Simulation summary

We ran r2SCAN on Mn2Fe5Al (10-11) (space group R-3m, rhombohedral) and found that its electron work function is 4.04 eV.